DFT results

compound  symmetry  system  theory  remark  result
MoWCrPdN  Pmmm  -  OFR2  -  mean density of states in a window of roughly ±0.4 eV centred on EF 0.940 states/eV per atom
orthorhombic MnFe3Ni8  F222  -  BEEF-vdW  -  mean density of states in a window of roughly ±0.4 eV centred on EF 0.973 states/eV per atom; spin polarization P close to the Fermi level -42.81 %; maximum local spin moment 3.013 Bohr magnetons
orthorhombic V6CrMo4In  Imm2  -  PBEsol  -  mean density of states in a window of roughly ±0.4 eV centred on EF 0.814 states/eV per atom; Voigt–Reuss–Hill shear modulus 72.16 GPa; Young's modulus E in the Hill approximation 195.0 GPa; maximum zone-centre vibrational frequency of the computational cell 314.4 cm-1; enthalpy of mixing ΔH_mix from the Immm end members V6Cr5In and V6Mo5In 4.842 meV atom⁻¹; Hill-averaged Poisson ratio 0.351
orthorhombic MgRh3B  Amm2  neutral magnesium-on-rhodium antisite defect (14-fold site), 30-atom cell  WC  -  mean density of states in a window of roughly ±0.4 eV centred on EF 0.614 states/eV per atom
trigonal ZrPdTe4  P-3m1  titanium-on-zirconium substitution, 1 in 4  LDA  -  mean density of states in a window of roughly ±0.4 eV centred on EF 0.533 states/eV per atom
trigonal FeCoAl  P3m1  neutral iron-on-cobalt antisite defect (14-fold site), 36-atom cell  r2SCAN  -  mean density of states in a window of roughly ±0.4 eV centred on EF 0.646 states/eV per atom; spin polarization P close to the Fermi level -39.95 %; M_tot per cell 40.69 Bohr magnetons; maximum local spin moment 2.835 Bohr magnetons
trigonal ScAl2Si2  P-3m1  manganese-on-scandium substitution, 7.14% Mn  PBEsol  doubtful: the k-mesh, or the interpolation on it, may be too coarse  mean density of states in a window of roughly ±0.4 eV centred on EF 0.358 states/eV per atom
orthorhombic IrCo3Si2  Pmc2_1  neutral interstitial oxygen, 24-atom cell  r2SCAN  -  mean density of states in a window of roughly ±0.4 eV centred on EF 0.564 states/eV per atom; spin polarization P close to the Fermi level -27.90 %; M_tot per cell 10.36 Bohr magnetons; maximum local spin moment 1.378 Bohr magnetons
1T-SiTe2  P-3m1  -  HSE06  -  mean density of states in a window of roughly ±0.4 eV centred on EF 0.321 states/eV per atom
monoclinic CaMgLa4S6  P2/m  -  HSE06  -  mean density of states in a window of roughly ±0.4 eV centred on EF 0.263 states/eV per atom
tetragonal TiIrRhIn  I-4m2  tin-on-indium substitution, 1 in 8  r2SCAN  -  mean density of states in a window of roughly ±0.4 eV centred on EF 0.343 states/eV per atom
monoclinic Ir3Ni5Si8  Cm  neutral vacancy on the silicon sublattice (site 5 of 6), 32-atom cell  PBEsol  -  mean density of states in a window of roughly ±0.4 eV centred on EF 0.302 states/eV per atom
CsCl-type RuSi  Pm-3m  -  LDA  -  mean density of states in a window of roughly ±0.4 eV centred on EF 0.150 states/eV per atom
hexagonal MgTi4InC2  P-6m2  -  r2SCAN  -  mean density of states in a window of roughly ±0.4 eV centred on EF 0.546 states/eV per atom
tetragonal TaMn3Ni12  P4/mmm  -  r2SCAN  -  mean density of states in a window of roughly ±0.4 eV centred on EF 0.561 states/eV per atom; spin polarization P close to the Fermi level -19.36 %; maximum local spin moment 3.674 Bohr magnetons
AlB2-type MnB2  P6/mmm  beryllium-on-manganese substitution, 1 in 8  HSEsol  doubtful  mean density of states in a window of roughly ±0.4 eV centred on EF 0.085 states/eV per atom; spin polarization P close to the Fermi level -8.42 %; M_tot per cell 4.744 Bohr magnetons; maximum local spin moment 3.630 Bohr magnetons
cubic Ag3AsO4  P-43n  -  OFR2  -  mean density of states in a window of roughly ±0.4 eV centred on EF 0.297 states/eV per atom
HfAuAg  I4mm  neutral Au vacancy, 27-atom cell  HSE06  -  mean density of states in a window of roughly ±0.4 eV centred on EF 0.369 states/eV per atom
monoclinic BaAu3Ge  C2/m  antimony-on-germanium substitution, 1 in 6  PBEsol  -  mean density of states in a window of roughly ±0.4 eV centred on EF 0.389 states/eV per atom
V2W5C2N5  P3m1  -  TASK  -  mean density of states in a window of roughly ±0.4 eV centred on EF 0.305 states/eV per atom
monoclinic Hf2VN2  C2/m  -  r2SCAN  -  mean density of states in a window of roughly ±0.4 eV centred on EF 0.409 states/eV per atom; Voigt–Reuss–Hill shear modulus 149.1 GPa; Young's modulus E in the Hill approximation 368.3 GPa; Hill-averaged Poisson ratio 0.235; vL (polycrystal) 6.092 km/s; transverse wave speed cT in a polycrystalline solid 3.584 km/s
Co9Ag7  P3m1  -  N12  -  mean density of states in a window of roughly ±0.4 eV centred on EF 0.889 states/eV per atom; spin polarization P close to the Fermi level -61.76 %; maximum local spin moment 1.637 Bohr magnetons
cubic MgZrPtPd  F-43m  copper-on-magnesium substitution, 1 in 8  PBEsol  -  mean density of states in a window of roughly ±0.4 eV centred on EF 0.600 states/eV per atom
tetragonal Sr2RhPtN  P4/mmm  oxygen-on-nitrogen substitution, 16.7% O  HSE06  -  mean density of states in a window of roughly ±0.4 eV centred on EF 0.206 states/eV per atom